gas-phase reaction SiH3(NHtBu) → SiH2 + tBuNH2 by ωB97M-V//PBE0-D3(BJ) (remark: not checked against measurements) -> ΔH‡_298K for a single step 286.4 kJ mol⁻¹, ΔG‡ (298 K, 1 bar), one step 287 kJ mol⁻¹, ΔG‡ (500 K, 1 bar), one step 288 kJ mol⁻¹, ΔG‡ (700 K, 1 bar), one step 288 kJ mol⁻¹
exchange reaction Al(CH3)3(g) + Si2H6(g) → AlH(CH3)2(g) + CH3SiH2SiH3(g) by r2SCAN-D4//ωB97X-D3(BJ) (remark: not checked against measurements) -> enthalpy of activation at 298 K (singlet pathway, from separated reactants) 73.8 kJ mol⁻¹
gas-phase reaction Ru(dmpd)2 → Ru(CH3C(CH2)CHC(CH2)CH2) + Hdmpd, Hdmpd: 2,4-dimethyl-1,3-pentadiene, dmpd: 2,4-dimethylpentadienyl by ωB97M(2)//PBE0-D3(BJ) (remark: the same calculation in ωB97M-V missed its lab check on main-group barriers; the saddle lies below the separated products) -> activation enthalpy ΔH‡ at 298 K, one step 270.7 kJ mol⁻¹
the gas-phase reaction Al(N(CH3)2)2Cp → Al(CH3NCH2)Cp + HN(CH3)2 by RPBE//PBE0-D3(BJ) (remark: the same calculation in ωB97M-V missed its lab check on main-group barriers) -> activation enthalpy ΔH‡ at 298 K, one step 186.8 kJ mol⁻¹
gas-phase reaction Ti(C5Me5)(OMe)3 → Ti(C5Me5)H(OMe)2 + HCHO by CCSD(T)//PBE0-D3(BJ) (remark: not checked against measurements) -> ΔH‡_298K for a single step 226.2 kJ mol⁻¹
gas-phase reaction Ti(OMe)4 + HF → TiF(OMe)3 + MeOH by CCSD(T)//PBE0-D3(BJ) (remark: not checked against measurements; the reactants first form a complex; the barrier from the reactants' complex may be much higher) -> ΔH‡ (298 K), one step, relative to separated reactants -27.6 kJ mol⁻¹
gas-phase reaction Te(OMe)2 + NH3 → Te(NH2)(OMe) + MeOH by ωB97M-V//PBE0-D3(BJ) (remark: not checked against measurements; the barrier from the reactants' complex may be much higher) -> ΔH‡ (298 K), one step, relative to separated reactants 72.5 kJ mol⁻¹, ΔG^‡ at 298 K, 1 bar for one step, referenced to isolated reactants 120 kJ mol⁻¹, ΔG^‡ at 500 K, 1 bar for one step, referenced to isolated reactants 152 kJ mol⁻¹, ΔG^‡ at 700 K, 1 bar for one step, referenced to isolated reactants 182 kJ mol⁻¹
gas-phase reaction HCl + cyclo[CH2SiH2CH2SiH2] → CH3SiH2CH2SiH2Cl, second reactant: a molecular model of a carbosilane ring of two Si; surface modeled: a low-k organosilicate by PBE0-D3(BJ)//ωB97X-D3(BJ) (remark: not checked against measurements) -> enthalpy of activation at 298 K (singlet pathway, from separated reactants) 95.0 kJ mol⁻¹
gas-phase reaction InMe2(dmp) + H2O → InMe2(OH) + NMe2Pr, dmp: 3-dimethylaminopropyl by ωB97M(2)//PBE0-D3(BJ) (remark: not checked against measurements; the barrier from the reactants' complex may be much higher) -> ΔH‡ (298 K), one step, relative to separated reactants 76.9 kJ mol⁻¹
gas-phase reaction Al(iPr-amd)(C2H5)2 → AlH(iPr-amd)(C2H5) + C2H4, iPr-amd: N,N'-diisopropylacetamidinate by r2SCAN-D4//PBE0-D3(BJ) (remark: the same calculation in ωB97M-V missed its lab check on main-group barriers) -> activation enthalpy ΔH‡ at 298 K, one step 196.2 kJ mol⁻¹
gas-phase reaction Te(NHMe)2 → TeH(NHMe) + HN=CH2 by r2SCAN-D4//PBE0-D3(BJ) (remark: not checked against measurements) -> ΔH‡_298K for a single step 166.8 kJ mol⁻¹
gas-phase reaction SiF3(O2CH) → SiHF3 + CO2 by ωB97M(2)//PBE0-D3(BJ) (remark: not checked against measurements) -> ΔH‡_298K for a single step 234.6 kJ mol⁻¹
the gas-phase reaction AlH2(NHtBu) → AlH2(NH2) + Me2C=CH2 by ωB97M-V//PBE0-D3(BJ) (remark: not checked against measurements) -> ΔH‡_298K for a single step 309.6 kJ mol⁻¹, ΔG‡ (298 K, 1 bar), one step 309 kJ mol⁻¹, ΔG‡ (500 K, 1 bar), one step 308 kJ mol⁻¹, ΔG‡ (700 K, 1 bar), one step 307 kJ mol⁻¹
gas-phase reaction Al(acac)3 + HF → AlF(acac)2 + Hacac, acac: acetylacetonato by ωB97M-V//PBE0-D3(BJ) (remark: not checked against measurements; the barrier from the reactants' complex may be much higher) -> ΔH‡ (298 K), one step, relative to separated reactants 106.7 kJ mol⁻¹, ΔG^‡ at 298 K, 1 bar for one step, referenced to isolated reactants 145 kJ mol⁻¹, ΔG^‡ at 500 K, 1 bar for one step, referenced to isolated reactants 173 kJ mol⁻¹, ΔG^‡ at 700 K, 1 bar for one step, referenced to isolated reactants 201 kJ mol⁻¹
gas-phase reaction ZnH(vinyl) → Zn + C2H4 by PBE0-D3(BJ) (remark: not checked against measurements) -> ΔH‡_298K for a single step 300.7 kJ mol⁻¹, molar entropy of activation for one step at 298 K and 1 bar 9 J/(mol K)
the gas-phase ligand exchange Rh(CH2CHCH2)3 + SiH2Cl2 → Rh(CH2CHCH2)2Cl + SiH2ClCH2CHCH2 by PBE0-D3(BJ)//ωB97X-D3(BJ) (remark: not checked against measurements; part of the path wasn't followed, so the barrier may be higher) -> enthalpy of activation at 298 K (singlet pathway, from separated reactants) 67.0 kJ mol⁻¹
gas-phase reaction AlMe2(OEt) → AlHMe2 + MeCHO by CCSD(T)//PBE0-D3(BJ) (remark: not checked against measurements; the saddle lies below the separated products) -> ΔH‡_298K for a single step 160.5 kJ mol⁻¹
gas-phase reaction Mo(N(CH3)2)4 + SiH3OH → Mo(N(CH3)2)3(OSiH3) + HN(CH3)2, second reactant: a molecular model of a lone silanol, in its smallest model; surface modeled: silica by PBE0-D3(BJ)//ωB97X-D3(BJ) (remark: not checked against measurements) -> enthalpy of activation at 298 K (singlet pathway, from separated reactants) -16.2 kJ mol⁻¹
the gas-phase reaction BCl2(NHEt) → BCl2(NH2) + C2H4 by PBE0-D3(BJ) (remark: not checked against measurements) -> ΔH‡_298K for a single step 338.5 kJ mol⁻¹, molar entropy of activation for one step at 298 K and 1 bar 5 J/(mol K)
the gas-phase reaction SiMe3(NEt2) → SiMe3(NHEt) + C2H4 by CCSD(T)//PBE0-D3(BJ) (remark: not checked against measurements) -> ΔH‡_298K for a single step 278.3 kJ mol⁻¹
gas-phase reaction CH3NCHC(CH2)OH → CH2CCHNCH2 + H2O by r2SCAN-D4//PBE0-D3(BJ) (remark: the same calculation in ωB97M-V missed its lab check on main-group barriers) -> activation enthalpy ΔH‡ at 298 K, one step 320.4 kJ mol⁻¹
gas-phase reaction HfCl3(NiPr2) → HfCl3(NHiPr) + propene by CCSD(T)//PBE0-D3(BJ) (remark: not checked against measurements) -> ΔH‡_298K for a single step 283.7 kJ mol⁻¹
gas-phase reaction Si(CH3)3(N(CH3)2) + cyclo[OSiH2OSiH2] → Si(CH3)3(OSiH2OSiH2N(CH3)2), second reactant: a molecular model of a siloxane ring of two Si; surface modeled: silica by ωB97M-V//ωB97X-D3(BJ) (remark: not checked against measurements) -> enthalpy of activation at 298 K (singlet pathway, from separated reactants) 2.9 kJ mol⁻¹
gas-phase reaction BMe2(nPr) → BHMe2 + propene by ωB97M(2)//ωB97M-V (remark: the same calculation in ωB97M-V missed its lab check) -> ΔH‡_298K for a single step 132.0 kJ mol⁻¹
exchange reaction GeH4(g) + SiH3N(CH3)2(g) → GeH3N(CH3)2(g) + SiH4(g) by CCSD(T)//ωB97X-D3(BJ) (remark: not checked against measurements; its basis overbinds saddles with such heavy atoms, so the barrier is probably too low) -> enthalpy of activation at 298 K (singlet pathway, from separated reactants) 137.8 kJ mol⁻¹
the gas-phase reaction Se(OiPr)2 + H2O → Se(OH)(OiPr) + iPrOH by ωB97M-V//PBE0-D3(BJ) (remark: not checked against measurements; the barrier from the reactants' complex may be much higher) -> ΔH‡ (298 K), one step, relative to separated reactants 118.9 kJ mol⁻¹, ΔG^‡ at 298 K, 1 bar for one step, referenced to isolated reactants 164 kJ mol⁻¹, ΔG^‡ at 500 K, 1 bar for one step, referenced to isolated reactants 195 kJ mol⁻¹, ΔG^‡ at 700 K, 1 bar for one step, referenced to isolated reactants 227 kJ mol⁻¹
gas-phase reaction Hf(CH3)2Cp2 + Si(OH)(CH3)(OSiH3)2 → Hf(OSi(CH3)(OSiH3)2)(CH3)Cp2 + CH4, second reactant: a molecular model of a silanol beside a methyl; surface modeled: a low-k organosilicate by r2SCAN-D4//ωB97X-D3(BJ) (remark: not checked against measurements) -> enthalpy of activation at 298 K (singlet pathway, from separated reactants) -3.6 kJ mol⁻¹
gas-phase reaction Sn(NEt2)4 → Sn(NHEt)(NEt2)3 + C2H4 by r2SCAN-D4//PBE0-D3(BJ) (remark: not checked against measurements) -> ΔH‡_298K for a single step 245.9 kJ mol⁻¹
the gas-phase reaction ZrI4 + H2S → ZrI3(SH) + HI by PBE0-D3(BJ) (remark: not checked against measurements; the saddle lies below the separated products; the barrier from the reactants' complex may be much higher) -> ΔH‡ (298 K), one step, relative to separated reactants 48.9 kJ mol⁻¹, S(TS) − ΣS(separated reactants) at 298 K and 1 bar, one step -131 J/(mol K)
the gas-phase reaction Mo(OEt)5 → Mo(OH)(OEt)4 + C2H4 by r2SCAN-D4//PBE0-D3(BJ) (remark: not checked against measurements) -> ΔH‡_298K for a single step 223.7 kJ mol⁻¹
gas-phase reaction Ti(iBu)(NMe2)3 → TiH(NMe2)3 + Me2C=CH2 by CCSD(T)//PBE0-D3(BJ) (remark: not checked against measurements) -> ΔH‡_298K for a single step 135.9 kJ mol⁻¹
abstraction reaction RuF5 + H → RuF4 + HF in the gas phase by r2SCAN-D4//ωB97X-D3(BJ) (remark: the same calculation in ωB97M-V missed its lab check on activation energies) -> activation enthalpy at 298 K (from separated reactants, quintet path) -49.7 kJ/mol